Calculated properties

Zr4Ga2Al9Si [Pmmm] by DFT-r2SCAN → avg. Bader charge (Zr) 0.96 e, avg. Bader charge (Ga) -0.76 e, avg. Bader charge (Al) -0.11 e, avg. Bader charge (Si) -1.34 e
LaRu2SiP [I4mm] by DFT-r2SCAN → ε′(633 nm) 8.1, imaginary part of the dielectric constant at a wavelength of 633 nm 13
Zr3Ag4 [I4/mmm] by DFT-r2SCAN → logarithmic volume derivative of the magnetic moment 0.72, bulk modulus −V(∂P/∂V) 117 GPa
C3H2AgN3O2 [P21/c] by r2SCAN + SOC → SOC-induced valence-band spin splitting 0.00 meV, valence-band spin-splitting coefficient α 0.00 eV Å, magnitude of the conduction-band spin splitting 0.00 meV, k-linear conduction-band spin-splitting coefficient 0.00 eV Å
SrRhCuSb2 [P4/nmm] by DFT-r2SCAN → zz component of the Sr electric-field-gradient tensor in its principal axis system 2.60 ×10²¹ V/m², η of the EFG at Sr 0.00, magnitude of the Sr quadrupole coupling constant 19.2 MHz, max. NQR freq. (Sr) 3.20 MHz, zz component of the Rh electric-field-gradient tensor in its principal axis system -5.67 ×10²¹ V/m², η of the EFG at Rh 0.00
Sc5Pd2 [Cccm] by DFT-r2SCAN → average QTAIM atomic volume of Sc 14.8 Å³, average QTAIM atomic volume of Pd 35.9 Å³
SnGe2Se2S [Cmc21] by r2SCAN+rVV10 → number of electrons in occupied 5s states per Sn atom 1.8, barycentre of the filled part of the Sn 5s band referenced to the valence band edge Ev -5.74 eV, number of electrons in occupied 5p states per Sn atom 1.8, number of electrons in occupied 4s states per Ge atom 1.8, barycentre of the filled part of the Ge 4s band referenced to the valence band edge Ev -6.72 eV, number of electrons in occupied 4p states per Ge atom 2.0
CoCrN2 [I-42d] by DFT-r2SCAN → average volume per atom 10.4 Å^3/atom